GGA-PBEsol run on La₂Rh₂Sb (space group Immm) finished: formation energy = -0.88 eV atom⁻¹
r2SCAN+rVV10 run on SrReF₆ (space group R3̄) (remark: doubtful: it includes the strain energy of another functional's geometry) finished: formation energy = -3.02 eV atom⁻¹
r²SCAN run on CsKTiF₆ (space group P312) finished: formation energy = -3.50 eV atom⁻¹
RPA@r2SCAN run on Ba₂OS (space group R3̄m) finished: formation energy = -2.57 eV atom⁻¹
r²SCAN run on Ta₂CSi (space group Pmn2₁) finished: formation energy = -0.41 eV atom⁻¹
PBEsol+D3(BJ) run on Cs₃RbAu₂P₂ (space group Pm) finished: formation energy = -0.54 eV atom⁻¹
HSE run on Rb₄HFBr₂ (space group P2/m) finished: formation energy = -1.65 eV atom⁻¹
DFT-LDA run on WZr₃Si₃Ge (space group Pm) (remark: doubtful: it includes the strain energy of another functional's geometry) finished: formation energy = -0.67 eV atom⁻¹